Computed values

At the PBEsol+U level, SnTiO4(100) surface (#119) (7.8 Å film) shows an ionization potential of 7.11 eV.
According to LDA, a sheet of ZrSSe (P3m1) (2 layers) (remark: doubtful) has an ionization potential of 5.99 eV.
According to GGA-PBEsol, GaAgTe2(110) surface (#122) (8.9 Å film) has an ionization potential of 5.17 eV.
According to LDA, Sn2CGe(11-20) surface (#160) (5.8 Å film) has an ionization potential of 4.58 eV.
According to PBE+D3(BJ), a (11-20) film of AlBN2 (about 7 Å thick, with As for the outermost N) has an ionization potential of 5.23 eV.
According to GGA-PBEsol, GaIn3P4(010) surface (#8) (8.2 Å film) has an ionization potential of 5.27 eV.
At the LDA level, NaCl-type AgI(110) surface (12.7 Å film) shows an ionization potential of 5.13 eV.
At the AM05 level, a (110) film of InP (about 10 Å thick, with As for the outermost P) shows an ionization potential of 4.83 eV.
At the optB86b-vdW level, the (100) surface of Pb5Se4Te (C2/m) (12.6 Å film) shows an ionization potential of 4.74 eV.
According to LDA, the (100) surface of InGa2P3 (Imm2) (7.9 Å film) has an ionization potential of 5.45 eV.
At the PBEsol0 level, PbFCl-type ZrOS(100) surface (9.0 Å film) shows an ionization potential of 6.99 eV.
At the vdW-DF level, a sheet of SnTiS4 (#10) (2 layers) shows an ionization potential of 6.56 eV.
According to PBE+D3(BJ), the (110) surface of tetragonal SiS2 (I-42d) (9.5 Å film) has an ionization potential of 6.63 eV.
According to r2SCAN+D4, a sheet of BiSbSe3 (#160) (1 layer) (remark: doubtful) has an ionization potential of 5.82 eV.
According to LDA, the (100) surface of In3PAs2 (C2) (12.6 Å film) has an ionization potential of 5.11 eV.
According to PBE0@PBE, NaHFCl(11-20) surface (#160) (6.1 Å film) has an ionization potential of 8.28 eV.
At the optB88-vdW level, the (010) surface of β-PtI2 (P21/c) (12.8 Å film) shows an ionization potential of 5.80 eV.
According to r2SCAN+D3(BJ), a sheet of AsPTe3 (#12) (1 layer) has an ionization potential of 4.61 eV.
At the r²SCAN level, a sheet of CdCl2 (#166) (3 layers) shows an ionization potential of 8.37 eV.
At the PBE+D3(BJ) level, zincblende AlP(110) surface (7.8 Å film) shows an ionization potential of 5.61 eV.
According to HSE, the (11-20) surface of ScInAl2N4 (P3m1) (6.6 Å film) has an ionization potential of 5.43 eV.
At the GGA-PBE level, β-Ga2O3(100) surface (#12) (5.9 Å film) shows an ionization potential of 6.97 eV.
According to PBE+D3, a sheet of romarchite (SnO) (3 layers) has an ionization potential of 4.28 eV. In experiments on SnO (P4/nmm), the ionisation energy is 4.65 eV (film, p-type, measured in air, photoelectron spectroscopy in air).
According to r²SCAN, AuRbI3(100) surface (#12) (17.6 Å film) has an ionization potential of 5.35 eV.
At the HSE06@PBE level, B-Ta2O5(001) surface (5.4 Å film) shows an ionization potential of 8.64 eV.
At the PBE+D3(BJ) level, the (110) surface of orthorhombic tridymite (SiO2) (C2221) (4.4 Å film) shows an ionization potential of 8.33 eV. When SiO2 (amorphous) is measured, the ionisation energy is 9.4 eV.
According to GGA-PBE, GeSi3(11-20) surface (#160) (9.7 Å film, hydrogen-capped) has an ionization potential of 4.63 eV.
According to PBE+D3(BJ), a sheet of Bi3SbTe6 (Pm) (2 layers) (remark: doubtful) has an ionization potential of 4.87 eV.
At the HSE level, the (11-20) surface of Al4P3As (R3m) (5.9 Å film) shows an ionization potential of 5.97 eV.
According to r²SCAN, a sheet of TiZrSe4 has an ionization potential of 5.55 eV.
At the GGA-PBEsol level, GaInNAs(11-20) surface (#156) (5.6 Å film) shows an ionization potential of 5.14 eV.
At the LDA level, the (110) surface of Si3C2Ge (C2221) (9.1 Å film) shows an ionization potential of 4.84 eV.